Calculated properties

[optPBE-vdW] Mg₂Nb₂O₇ (C2/m, no. 12), (010)-oriented surface, thickness t = 4.4 Å: electron affinity (EA) = 2.97 eV
[HSE06] Pt₅Cu (C2/m, no. 12), (110)-oriented surface, thickness t = 5.3 Å (remark: doubtful: it includes the strain energy of another functional's geometry): surface energy σ = 1.99 J/m²
[r²SCAN] WMo3C4 (Pmn21): unit-cell parameter a = 2.911 Å, b-axis length = 11.29 Å, c-axis lattice parameter = 5.043 Å
[SCAN+rVV10] half-Heusler NaCdAs, (110)-oriented surface, thickness t = 9.2 Å: electron affinity (EA) = 3.26 eV